[anisotropic Eliashberg theory in r2SCAN] BBaIr2P (space group #129): superconducting transition temperature from anisotropic Eliashberg theory with the r2SCAN functional = 3.8 K
[anisotropic Eliashberg theory in r2SCAN] N4OTi5 (space group #71): superconducting transition temperature from anisotropic Eliashberg theory with the r2SCAN functional = 24.3 K